Calculations on Bi diffusion by exchange with a vacancy in cubic platinum dialuminide in No. 225 (Al sublattice, paired with V_Al, rich limits at the elemental references or the onset of spontaneous vacancy formation, other compounds not considered) with r2SCAN (remark: this method missed its lab check; diffusion in real samples may be far faster) yield an activation energy for diffusion including vacancy formation in the platinum-rich limit of 1.55 eV and an activation energy for diffusion including vacancy formation in the aluminum-rich limit of 3.00 eV.
With r2SCAN, we obtain for Mg diffusion by exchange with a vacancy in hexagonal hafnium metal in No. 194 (replacing hafnium, with a hafnium-site vacancy as its partner) (remark: this method missed its lab check on differences between solutes) an activation energy of diffusion with equilibrium vacancies of 3.50 eV and an activation energy of diffusion at a fixed vacancy concentration of 0.98 eV.
With optB86b-vdW on r2SCAN geometries, we obtain for Mg diffusion by exchange with a vacancy in hexagonal pentatitanium trisilicide in No. 193 (Ti sublattice, paired with V_Ti, rich limits at the elemental references or the onset of spontaneous vacancy formation, other compounds not considered) (remark: the same calculation in r2SCAN missed its lab check; a structure wasn't relaxed in its final electronic state; diffusion in real samples may be far faster) an activation energy for diffusion including vacancy formation in the titanium-rich limit of 5.42 eV and an activation energy for diffusion including vacancy formation in the silicon-rich limit of 4.18 eV.
With RPBE on r2SCAN geometries, we obtain for Mn diffusion by exchange with a vacancy in tetragonal titanium trialuminide in No. 139 (solute Mn substituted for Al plus an Al vacancy as the starting pair, whose minimum-energy configuration has Mn on the Ti site, rich conditions bounded by the pure elements or by vacancies forming spontaneously, ignoring competing phases) (remark: the same calculation in r2SCAN missed its lab check; a lower, disordered structure isn't counted; an upper bound; diffusion in real samples may be far faster) an activation energy for diffusion including vacancy formation in the titanium-rich limit of 2.52 eV and an activation energy for diffusion including vacancy formation in the aluminum-rich limit of 3.04 eV.
Calculations on Pd diffusion by exchange with a vacancy in cubic Al1 Sc1 in No. 221 (Sc sublattice, paired with V_Sc, rich limits at the elemental references or the onset of spontaneous vacancy formation, other compounds not considered) with optB86b-vdW on r2SCAN geometries (remark: the same calculation in r2SCAN missed its lab check; the whole cell distorts, so it may depend on the cell's size; may not be converged with the cell's size; an upper bound; diffusion in real samples may be far faster) yield an activation energy for diffusion including vacancy formation in the scandium-rich limit of 2.60 eV and an activation energy for diffusion including vacancy formation in the aluminum-rich limit of 1.65 eV.
Calculations on Na diffusion by exchange with a vacancy in hexagonal molybdenum monocarbide in No. 187 (Mo sublattice, paired with V_Mo, rich limits at the elemental references or the onset of spontaneous vacancy formation, other compounds not considered) with RPBE on r2SCAN geometries (remark: the same calculation in r2SCAN missed its lab check; diffusion in real samples may be far faster) yield an activation energy for diffusion including vacancy formation in the molybdenum-rich limit of 7.90 eV and an activation energy for diffusion including vacancy formation in the carbon-rich limit of 7.53 eV.
Calculations on Zr diffusion by exchange with a vacancy in tetragonal Al3 Ru2 in No. 139 (Al sublattice, paired with V_Al, rich limits at the elemental references or the onset of spontaneous vacancy formation, other compounds not considered) with PBEsol on r2SCAN geometries (remark: the same calculation in r2SCAN missed its lab check; a lower, disordered structure isn't counted; an upper bound; diffusion in real samples may be far faster) yield an activation energy for diffusion including vacancy formation in the ruthenium-rich limit of 3.34 eV and an activation energy for diffusion including vacancy formation in the aluminum-rich limit of 4.46 eV.
With RPBE on r2SCAN geometries, we obtain for Re diffusion by exchange with a vacancy in hexagonal vanadium aluminium carbide in No. 194 (replacing aluminum, with an aluminum-site vacancy as its partner) (remark: the same calculation in r2SCAN missed its lab check; diffusion in real samples may be far faster) a diffusion activation energy at the equilibrium vacancy concentration, bulk Al reference of 4.04 eV.
Calculations on Sb diffusion by exchange with a vacancy in cubic Al1 Os1 in No. 221 (Al sublattice, paired with V_Al, rich limits at the elemental references or the onset of spontaneous vacancy formation, other compounds not considered) with r2SCAN (remark: this method missed its lab check; an upper bound; diffusion in real samples may be far faster) yield an activation energy for diffusion including vacancy formation in the osmium-rich limit of 5.97 eV and an activation energy for diffusion including vacancy formation in the aluminum-rich limit of 6.85 eV.
With r2SCAN, we obtain for Mn diffusion by exchange with a vacancy in hexagonal tantalum mononitride in No. 187 (N sublattice, paired with V_N, rich limits at the elemental references or the onset of spontaneous vacancy formation, other compounds not considered) (remark: this method missed its lab check; diffusion in real samples may be far faster) an activation energy for diffusion including vacancy formation in the tantalum-rich limit of 5.82 eV and an activation energy for diffusion including vacancy formation in the nitrogen-rich limit of 8.47 eV.
With RPBE on r2SCAN geometries, we obtain for Sc diffusion by exchange with a vacancy in tetragonal dititanium nitride in No. 136 (Ti sublattice, paired with V_Ti, rich limits at the elemental references or the onset of spontaneous vacancy formation, other compounds not considered) (remark: the same calculation in r2SCAN missed its lab check; diffusion in real samples may be far faster) an activation energy for diffusion including vacancy formation in the titanium-rich limit of 5.62 eV and an activation energy for diffusion including vacancy formation in the nitrogen-rich limit of 3.85 eV.
With r2SCAN, we obtain for Cr diffusion by exchange with a vacancy in orthorhombic titanium monosilicide in No. 62 (replacing titanium, paired with a titanium vacancy, axes b < c < a, rich limits from the pure elements or spontaneous vacancy formation, competing compounds not considered) (remark: this method missed its lab check; diffusion in real samples may be far faster) an activation energy for diffusion including vacancy formation in the titanium-rich limit of 6.35 eV and an activation energy for diffusion including vacancy formation in the silicon-rich limit of 4.74 eV.
With RPBE on r2SCAN geometries, we obtain for Fe diffusion by exchange with a vacancy in hexagonal niobium disilicide in No. 180 (Nb sublattice, paired with V_Nb, rich limits at the elemental references or the onset of spontaneous vacancy formation, other compounds not considered) (remark: the same calculation in r2SCAN missed its lab check; an upper bound; diffusion in real samples may be far faster) an activation energy for diffusion including vacancy formation in the niobium-rich limit of 7.91 eV and an activation energy for diffusion including vacancy formation in the silicon-rich limit of 6.33 eV.
With optB86b-vdW on r2SCAN geometries, we obtain for Al diffusion by exchange with a vacancy in orthorhombic rhodium monosilicide in No. 62 (at a Si lattice site with a paired Si vacancy, cell axes ordered b < a < c, rich limits bounded by the pure elements or by spontaneously forming vacancies, no competing compounds included) (remark: the same calculation in r2SCAN missed its lab check; diffusion in real samples may be far faster) an activation energy for diffusion including vacancy formation in the rhodium-rich limit of 2.31 eV and an activation energy for diffusion including vacancy formation in the silicon-rich limit of 3.88 eV.
With RPBE on r2SCAN geometries, we obtain for Ca diffusion by exchange with a vacancy in cubic scandium trialuminide in No. 221 (Al sublattice, paired with V_Al, rich limits at the elemental references or the onset of spontaneous vacancy formation, other compounds not considered) (remark: the same calculation in r2SCAN missed its lab check; diffusion in real samples may be far faster) an activation energy for diffusion including vacancy formation in the aluminum-rich limit of 2.20 eV and an activation energy for diffusion including vacancy formation in the scandium-rich limit of 1.62 eV.
Calculations on Sb diffusion by exchange with a vacancy in hexagonal niobium mononitride in No. 187 (N sublattice, paired with V_N, rich limits at the elemental references or the onset of spontaneous vacancy formation, other compounds not considered) with r2SCAN (remark: this method missed its lab check; a structure wasn't relaxed in its final electronic state; diffusion in real samples may be far faster) yield an activation energy for diffusion including vacancy formation in the niobium-rich limit of 5.68 eV and an activation energy for diffusion including vacancy formation in the nitrogen-rich limit of 8.34 eV.
Calculations on Ti diffusion by exchange with a vacancy in cubic ruthenium monoaluminide in No. 221 (solute Ti substituted for Ru plus an Ru vacancy as the starting pair, whose minimum-energy configuration has Ti on the Al site, rich conditions bounded by the pure elements or by vacancies forming spontaneously, ignoring competing phases) with r2SCAN (remark: this method missed its lab check; an upper bound; diffusion in real samples may be far faster) yield an activation energy for diffusion including vacancy formation in the ruthenium-rich limit of 3.66 eV and an activation energy for diffusion including vacancy formation in the aluminum-rich limit of 2.23 eV.
With PBEsol on r2SCAN geometries, we obtain for Os diffusion by exchange with a vacancy in trigonal niobium subnitride in No. 162 (Nb sublattice, paired with V_Nb, rich limits at the elemental references or the onset of spontaneous vacancy formation, other compounds not considered) (remark: the same calculation in r2SCAN missed its lab check; diffusion in real samples may be far faster) an activation energy for diffusion including vacancy formation in the niobium-rich limit of 5.92 eV and an activation energy for diffusion including vacancy formation in the nitrogen-rich limit of 4.31 eV.
With PBEsol on r2SCAN geometries, we obtain for Cr diffusion by exchange with a vacancy in tetragonal iridium dioxide in No. 136 (Ir sublattice, paired with V_Ir, rich limits at the elemental references or the onset of spontaneous vacancy formation, other compounds not considered) (remark: the same calculation in r2SCAN missed its lab check; diffusion in real samples may be far faster) an activation energy for diffusion including vacancy formation in the iridium-rich limit of 7.31 eV and an activation energy for diffusion including vacancy formation in the oxygen-rich limit of 4.66 eV.
With optB86b-vdW on r2SCAN geometries, we obtain for Ge diffusion by exchange with a vacancy in cubic Ru1 Ti1 in No. 221 (Ti sublattice, paired with V_Ti, rich limits at the elemental references or the onset of spontaneous vacancy formation, other compounds not considered) (remark: the same calculation in r2SCAN missed its lab check; an upper bound; diffusion in real samples may be far faster) an activation energy for diffusion including vacancy formation in the ruthenium-rich limit of 4.57 eV and an activation energy for diffusion including vacancy formation in the titanium-rich limit of 6.10 eV.
Calculations on Os diffusion by exchange with a vacancy in cubic titanium mononitride in No. 225 (N sublattice, paired with V_N, rich limits at the elemental references or the onset of spontaneous vacancy formation, other compounds not considered) with optB86b-vdW on r2SCAN geometries (remark: the same calculation in r2SCAN missed its lab check; diffusion in real samples may be far faster) yield an activation energy for diffusion including vacancy formation in the titanium-rich limit of 2.41 eV and an activation energy for diffusion including vacancy formation in the nitrogen-rich limit of 4.93 eV.
Calculations on Sb diffusion by exchange with a vacancy in orthorhombic dinickel silicide in No. 62 (Sb_Ni + V_Ni start, lowest-energy pair with Sb on the Si site, axes b < a < c, rich limits from the elemental phases or spontaneous vacancy formation, competing phases ignored) with PBEsol on r2SCAN geometries (remark: the same calculation in r2SCAN missed its lab check; an upper bound; diffusion in real samples may be far faster) yield an activation energy for diffusion including vacancy formation in the nickel-rich limit of 2.19 eV and an activation energy for diffusion including vacancy formation in the silicon-rich limit of 1.25 eV.
Calculations on Ti diffusion by exchange with a vacancy in cubic trinickel silicide in No. 221 (Ni sublattice, paired with V_Ni, rich limits at the elemental references or the onset of spontaneous vacancy formation, other compounds not considered) with RPBE on r2SCAN geometries (remark: the same calculation in r2SCAN missed its lab check; an upper bound; diffusion in real samples may be far faster) yield an activation energy for diffusion including vacancy formation in the nickel-rich limit of 2.20 eV and an activation energy for diffusion including vacancy formation in the silicon-rich limit of 1.63 eV.
With RPBE on r2SCAN geometries, we obtain for Ge diffusion by exchange with a vacancy in hexagonal Al1 C1 Ta2 in No. 194 (replacing aluminum, with an aluminum-site vacancy as its partner) (remark: the same calculation in r2SCAN missed its lab check; diffusion in real samples may be far faster) a diffusion activation energy at the equilibrium vacancy concentration, bulk Al reference of 3.19 eV.